Computed values

We ran r²SCAN + SOC on HfVSi₂O₇ (space group C2) and found that its m_orb(V) for M ∥ [0.13 0 1] is -0.030 μB. We ran r²SCAN + SOC on MgMnPd₂ (space group I4/mmm) and found that its Mn orbital moment for magnetization along the c axis is 0.011 μB and its orbital contribution to the Mn magnetic moment with spins oriented along the a axis is 0.010 μB. When Zr₃Co₈Al (space group R3m) is calculated with r²SCAN + SOC, the Al orbital moment for magnetization along the c axis is -0.003 μB and the orbital contribution to the Al magnetic moment with spins oriented along the a axis is -0.004 μB. When FeNi (space group I4₁/amd) is calculated with r²SCAN + SOC, the Fe orbital moment for magnetization along the c axis is 0.047 μB and the orbital contribution to the Fe magnetic moment with spins oriented along the a axis is 0.057 μB. We ran r²SCAN + SOC on Co₂Pt (space group Cmcm) and found that its orbital contribution to the Co magnetic moment with spins oriented along the a axis is 0.073 μB, its orbital contribution to the Pt magnetic moment with spins oriented along the a axis is 0.082 μB, its Co orbital moment for magnetization along the c axis is 0.067 μB and its Pt orbital moment for magnetization along the c axis is 0.098 μB. When MgCoGa (space group I4mm) is calculated with r²SCAN + SOC, the m_orb(Co) for M ∥ [0 0.44 1] is 0.057 μB. When Ti2FePdPt2Al2 (space group P-4m2) is calculated with r²SCAN + SOC, the Fe orbital moment for magnetization along the c axis is 0.017 μB and the orbital contribution to the Fe magnetic moment with spins oriented along the a axis is 0.018 μB. When CrRh₄AuGa₂ (space group P4/mmm) is calculated with r²SCAN + SOC, the Cr orbital moment for magnetization along the c axis is -0.005 μB and the orbital contribution to the Cr magnetic moment with spins oriented along the a axis is 0.010 μB. When Co2AlGe (space group P4/mmm) is calculated with r²SCAN + SOC, the Co orbital moment for magnetization along the c axis is 0.021 μB. We ran r²SCAN + SOC on MnFeRh₆ (space group P4/mmm) and found that its Mn orbital moment for magnetization along the c axis is 0.020 μB, its Fe orbital moment for magnetization along the c axis is 0.058 μB, its orbital contribution to the Mn magnetic moment with spins oriented along the a axis is 0.023 μB and its orbital contribution to the Fe magnetic moment with spins oriented along the a axis is 0.062 μB. We ran r²SCAN + SOC on Gd₂O₂Te (space group I4/mmm) and found that its m_orb(Gd) for M ∥ [1 1̄ 0] is 0.016 μB and its Gd orbital moment for magnetization along the c axis is 0.019 μB. We ran r²SCAN + SOC on CoRu₄Ir₄ (space group I4/mmm) and found that its Ir orbital moment for magnetization along the c axis is 0.013 μB, its orbital contribution to the Co magnetic moment with spins oriented along the a axis is 0.055 μB and its orbital contribution to the Ir magnetic moment with spins oriented along the a axis is 0.015 μB. When Ca₂Ru₂O₇ (space group Fd3̄m) is calculated with r²SCAN + SOC, the Ru orbital moment for magnetization along the c axis is -0.008 μB and the m_orb(Ru) for M ∥ [110] is -0.008 μB. When Fe₂RhAu (space group I4/mmm) is calculated with r²SCAN + SOC, the Fe orbital moment for magnetization along the c axis is 0.061 μB, the Rh orbital moment for magnetization along the c axis is 0.032 μB, the orbital contribution to the Fe magnetic moment with spins oriented along the a axis is 0.054 μB and the orbital contribution to the Rh magnetic moment with spins oriented along the a axis is 0.048 μB. When MgTiCoPt (space group F4̄3m) is calculated with r²SCAN + SOC, the Co orbital moment for magnetization along the c axis is 0.038 μB, the Pt orbital moment for magnetization along the c axis is 0.027 μB and the orbital contribution to the Co magnetic moment with spins oriented along the a axis is 0.042 μB. We ran r²SCAN + SOC on Fe₄CoB₂P (space group I4/mcm) and found that its orbital contribution to the B magnetic moment with spins oriented along the a axis is -0.002 μB and its orbital contribution to the P magnetic moment with spins oriented along the a axis is -0.001 μB.